{"formula": "HfSi2", "sg": "Cmcm", "case": "0.2 at.% excess Si", "xc": "r2SCAN + transition-state theory with r2SCAN vibrations", "remark": "this method missed its lab check on diffusion in compounds; a lower path may exist", "Arrhenius activation energy of the a-axis mass-transport diffusion coefficient of complete formula units (not a tracer coefficient) at 300 °C [eV]": 3.72, "log10 of the mass-transport (not tracer) diffusion coefficient of whole formula units in cm²/s at 100 °C along the a axis": -51.5, "log10 of the mass-transport (not tracer) diffusion coefficient of whole formula units in cm²/s at 300 °C along the a axis": -34.0, "log10 of the mass-transport (not tracer) diffusion coefficient of whole formula units in cm²/s at 400 °C along the a axis": -29.1, "frequency factor D0 for net diffusion of complete formula units along [100], not tracer diffusion [cm²/s]": 0.06, "activation volume for net-transport (non-tracer) diffusion of whole formula units along the a axis [atomic volumes]": 1.18}
{"formula": "calcium silicide (CaSi)", "sg": "Cmcm, no. 63", "case": "at stoichiometry", "xc": "r2SCAN + transition-state theory with r2SCAN vibrations", "remark": "this method missed its lab check on diffusion in compounds; a lower path may exist; uses lower magnetic states in which it wasn't relaxed", "Arrhenius activation energy of the a-axis mass-transport diffusion coefficient of complete formula units (not a tracer coefficient) at 300 °C [eV]": 3.17, "log10 of the mass-transport (not tracer) diffusion coefficient of whole formula units in cm²/s at 100 °C along the a axis": -42.8, "log10 of the mass-transport (not tracer) diffusion coefficient of whole formula units in cm²/s at 300 °C along the a axis": -27.8, "log10 of the mass-transport (not tracer) diffusion coefficient of whole formula units in cm²/s at 400 °C along the a axis": -23.7, "frequency factor D0 for net diffusion of complete formula units along [100], not tracer diffusion [cm²/s]": 1, "activation volume for net-transport (non-tracer) diffusion of whole formula units along the a axis [atomic volumes]": 0.15}